DFT results

With HSE06+D3(BJ), we obtain for BiAgAsI(11-20) (space group R3m, no. 160) (10.4 Å slab) (remark: doubtful: the cells may differ in a second way, such as a distortion that only some of them made, so their differences needn't come from the stated change) a CBM depth below vacuum of 4.23 eV.